Calculated properties

## SiSTe in P21/c
r2SCAN+rVV10 results
remark: doubtful: it includes the strain energy of another functional's geometry
energy of formation: -0.42 eV/atom

## Na2FrP in No. 59
mBEEF results
energy of formation: -0.37 eV/atom